First-principles data

According to DFT-PBE, rhombohedral PtPd intermetallic (space group R-3m, No. 166) (fixed FePd cell) has a density of states within about 0.2 eV of the Fermi energy of 1.651 states/eV per atom and an average v$_F$ of 3.817 10⁵ m/s.
At the DFT-PBEsol level, tetragonal LuNi$_2$B$_2$C (space group I4/mmm, No. 139) shows a lattice constant a of 3.431 angstrom, a lattice constant c of 10.47 angstrom, a crystallographic density D$_x$ of 8.783 g/cc, an average distance from each atom to its closest neighbor of 1.834 angstrom, a smallest first-neighbour distance of lutetium of 2.426 angstrom and a maximum distance from Lu to its first-shell neighbors of 2.426 angstrom. As measured, LuNi2B2C (I4/mmm) has a = 3.472 Å (298 K).